First-principles data

r2SCAN molecular dynamics gives the recoil ejection of Zn from the surface of bare wurtzite ZnO(10-10) (kick 25° from the outward normal at a random open azimuth to the Zn atom, which has 3 Zn-O bonds to the surface and lies 0.34 Å below the highest atom, 1.34 nm² cell at 0 K, one trajectory after a recoil of 9.671 eV) a magnetic moment within the Zn's atomic spheres (at 141.49 fs) of 0.00 μB and a magnetic moment within the Zn's atomic spheres (at 180.09 fs) of 0.00 μB.